We ran PBEsol on Al4P2AsSb (Cm) and found that its orientationally averaged effective hole mass (harmonic average) is 0.246 m₀.

We ran PBEsol on BaTiO3 (BTO) (Pm) and found that its lattice constant a is 3.959 Å, its lattice parameter b is 3.959 Å and its c lattice constant is 4.037 Å.